Computed values

- Mg$_2$Rh$_6$C (Fm-3m): GGA-PBEsol Poisson's ratio ν$_H$ in the Hill approximation 0.301, speed of sound (longitudinal, polycrystalline) 6.088 km/s, transverse sound velocity v$_t$ of the polycrystalline aggregate 3.248 km/s, θ$_D$ from elastic constants 455.9 K
- La3YO (Pm-3m): HSE Poisson's ratio ν$_H$ in the Hill approximation 0.277, speed of sound (longitudinal, polycrystalline) 3.815 km/s, transverse sound velocity v$_t$ of the polycrystalline aggregate 2.120 km/s, θ$_D$ from elastic constants 231.4 K
- Mn$_3$Co (Pm-3m): GAM (remark: doubtful) Poisson's ratio ν$_H$ in the Hill approximation 0.261, speed of sound (longitudinal, polycrystalline) 7.242 km/s, transverse sound velocity v$_t$ of the polycrystalline aggregate 4.117 km/s, θ$_D$ from elastic constants 623.2 K
- Ta$_3$Pd (Pm-3n): GGA-PBEsol Poisson's ratio ν$_H$ in the Hill approximation 0.314, speed of sound (longitudinal, polycrystalline) 4.687 km/s, transverse sound velocity v$_t$ of the polycrystalline aggregate 2.441 km/s, θ$_D$ from elastic constants 316.8 K
- CoSbTe (P2$_1$3): GGA-PBEsol Poisson's ratio ν$_H$ in the Hill approximation 0.217, speed of sound (longitudinal, polycrystalline) 4.990 km/s, transverse sound velocity v$_t$ of the polycrystalline aggregate 3.000 km/s, θ$_D$ from elastic constants 366.4 K
- Ba2PtZn (Amm2): GGA-PBEsol Poisson's ratio ν$_H$ in the Hill approximation 0.285, speed of sound (longitudinal, polycrystalline) 2.367 km/s, transverse sound velocity v$_t$ of the polycrystalline aggregate 1.299 km/s, θ$_D$ from elastic constants 137.1 K
- PtPd$_6$Cu (Fm-3m): GGA-PBEsol Poisson's ratio ν$_H$ in the Hill approximation 0.364, speed of sound (longitudinal, polycrystalline) 4.761 km/s, transverse sound velocity v$_t$ of the polycrystalline aggregate 2.203 km/s, θ$_D$ from elastic constants 304.7 K
- SrAgSeCl (P4/nmm): GGA-PBEsol (remark: doubtful: two programs disagree under PBEsol) Poisson's ratio ν$_H$ in the Hill approximation 0.307, speed of sound (longitudinal, polycrystalline) 3.596 km/s, transverse sound velocity v$_t$ of the polycrystalline aggregate 1.896 km/s, θ$_D$ from elastic constants 221.4 K
- VTiSi (I4/mmm): GGA-PBEsol Poisson's ratio ν$_H$ in the Hill approximation 0.334
- cubic cesium cadmium chloride: r²SCAN Poisson's ratio ν$_H$ in the Hill approximation 0.293, speed of sound (longitudinal, polycrystalline) 3.847 km/s, transverse sound velocity v$_t$ of the polycrystalline aggregate 2.082 km/s, θ$_D$ from elastic constants 224.9 K
- TaW2Nb (Pm): GGA-PBEsol Poisson's ratio ν$_H$ in the Hill approximation 0.347, speed of sound (longitudinal, polycrystalline) 4.799 km/s, transverse sound velocity v$_t$ of the polycrystalline aggregate 2.321 km/s, θ$_D$ from elastic constants 305.3 K
- Zr3Ga (Pm-3n): GGA-PBEsol Poisson's ratio ν$_H$ in the Hill approximation 0.283, speed of sound (longitudinal, polycrystalline) 5.075 km/s, transverse sound velocity v$_t$ of the polycrystalline aggregate 2.792 km/s, θ$_D$ from elastic constants 341.0 K
- ScNbCr$_4$ (F-43m): GGA-PBEsol Poisson's ratio ν$_H$ in the Hill approximation 0.343, speed of sound (longitudinal, polycrystalline) 6.581 km/s, transverse sound velocity v$_t$ of the polycrystalline aggregate 3.214 km/s, θ$_D$ from elastic constants 448.0 K
- Cu$_3$PTe$_4$ (P-43m): HISS Poisson's ratio ν$_H$ in the Hill approximation 0.312, speed of sound (longitudinal, polycrystalline) 3.898 km/s, transverse sound velocity v$_t$ of the polycrystalline aggregate 2.037 km/s, θ$_D$ from elastic constants 230.2 K
- Nb$_2$CrCu (Fm-3m): GGA-PBEsol Poisson's ratio ν$_H$ in the Hill approximation 0.409, speed of sound (longitudinal, polycrystalline) 5.462 km/s, transverse sound velocity v$_t$ of the polycrystalline aggregate 2.141 km/s, θ$_D$ from elastic constants 295.7 K
- Au2AgPdIn2 (C2): r²SCAN Poisson's ratio ν$_H$ in the Hill approximation 0.412, speed of sound (longitudinal, polycrystalline) 3.277 km/s, transverse sound velocity v$_t$ of the polycrystalline aggregate 1.266 km/s, θ$_D$ from elastic constants 162.4 K
- NaAg$_3$ZrSe$_4$ (P-43m): GGA-PBEsol (remark: doubtful: two programs disagree under PBEsol) Poisson's ratio ν$_H$ in the Hill approximation 0.365, transverse sound velocity v$_t$ of the polycrystalline aggregate 1.440 km/s, θ$_D$ from elastic constants 161.3 K
- rocksalt calcium selenide: GGA-PBEsol Poisson's ratio ν$_H$ in the Hill approximation 0.227, speed of sound (longitudinal, polycrystalline) 5.021 km/s, transverse sound velocity v$_t$ of the polycrystalline aggregate 2.984 km/s, θ$_D$ from elastic constants 335.2 K
- Cs2Na2HgAs2 (R-3m): GGA-PBEsol (remark: doubtful: two programs disagree under PBEsol) Poisson's ratio ν$_H$ in the Hill approximation 0.364, transverse sound velocity v$_t$ of the polycrystalline aggregate 1.022 km/s, θ$_D$ from elastic constants 102.7 K
- La$_2$PtAu (Amm2): GGA-PBEsol Poisson's ratio ν$_H$ in the Hill approximation 0.402, speed of sound (longitudinal, polycrystalline) 3.135 km/s, transverse sound velocity v$_t$ of the polycrystalline aggregate 1.268 km/s, θ$_D$ from elastic constants 145.3 K
- VAu$_2$ (Immm): r²SCAN (remark: not the ground state; doubtful: it relaxed to a cell whose proportions differ from the given one's by over 8%) Poisson's ratio ν$_H$ in the Hill approximation 0.373, speed of sound (longitudinal, polycrystalline) 3.598 km/s, transverse sound velocity v$_t$ of the polycrystalline aggregate 1.617 km/s, θ$_D$ from elastic constants 212.4 K
- IrAsTe (P2$_1$3): GGA-PBEsol Poisson's ratio ν$_H$ in the Hill approximation 0.246, speed of sound (longitudinal, polycrystalline) 5.073 km/s, transverse sound velocity v$_t$ of the polycrystalline aggregate 2.945 km/s, θ$_D$ from elastic constants 361.1 K
- IrNiCu$_2$ (Pmm2): GGA-PBEsol Poisson's ratio ν$_H$ in the Hill approximation 0.340, speed of sound (longitudinal, polycrystalline) 5.008 km/s, transverse sound velocity v$_t$ of the polycrystalline aggregate 2.464 km/s, θ$_D$ from elastic constants 360.6 K
- ordered W$_{0.5}$Mo$_{0.5}$Pt (Pmm2): GGA-PBEsol Poisson's ratio ν$_H$ in the Hill approximation 0.282, speed of sound (longitudinal, polycrystalline) 5.349 km/s, transverse sound velocity v$_t$ of the polycrystalline aggregate 2.945 km/s, θ$_D$ from elastic constants 396.6 K